Simulation summary

compound	symmetry	method	calculated E<sub>g</sub> (direct) [eV]
AgMg<sub>2</sub>ScS<sub>4</sub>	I4/mmm	HSE06	2.16